{"compound": "amorphous MoO3 with 4.1 OH per nm² (a model of molybdenum's native oxide)", "system": "reaction O-H* + Ru(EtCp)2 → O-Ru(EtCp)* + EtCpH (Ru(EtCp)2 = bis(ethylcyclopentadienyl)ruthenium) at a full inhibitor layer of pyridine (bound by pyridine → C5H4N* + H*; 2.0 per nm²), 1.46 nm² cell", "method": "optB88-vdW//r2SCAN+rVV10", "remark": "not checked against measurements; a structure isn't fully relaxed; its electronic state is in doubt; one patch of a glass that a learned potential made", "overall reaction energy, separated reactants to separated products [eV]": 0.99}
{"compound": "silicon (100) surface, 2×1 dimer reconstruction, with one hydrogen atom on each dimer atom", "system": "reaction Si-H* + Ru(dmpd)2 → Si-Ru(dmpd)* + Hdmpd (with further changes of bonds; Ru(dmpd)2 = bis(2,4-dimethylpentadienyl)ruthenium), in-plane cell area 1.18 nm²", "method": "HSE06-D3(BJ)//r2SCAN+rVV10 with a ωB97M-V cluster correction", "remark": "not checked against measurements; other bonds change too", "overall reaction energy, separated reactants to separated products [eV]": 0.00, "E_des of the gaseous product [eV]": 0.67}